Simulation summary

L12 Pt3Sn [Pm-3m], Cd substituting for Pt, 1 in 24 by DFT-PBEsol => substitution energy E_sub 0.58 eV
Mg5Ga4Al4 [I4/m] by SevenNet-l3i5 (machine-learned potential) => stiffness matrix element C44 9.37 GPa, ν (Hill average) 0.394, longitudinal wave velocity of the polycrystalline aggregate 4.409 km s⁻¹, aggregate shear-wave velocity VS 1.845 km s⁻¹, Debye temperature derived from elastic moduli 231.2 K